DFT results

HZO [P1̄], point defect Nᵢ, ordered phase of the alloy by DD-RSH-CAM (remark: the guest may have taken a host atom's site) -> r_min(N–Zr), charge state q = -3 2.08 Å
monoclinic zirconium dioxide [P2₁/c], point defect Nᵢ by DFT (r2SCAN) (remark: the guest may have taken a host atom's site) -> r_min(N–Zr), charge state q = -3 2.00 Å